According to r2SCAN, the (100) L12 CuAu3 surface (2 Au termination above CuAu) has a work function φ of 5.00 eV.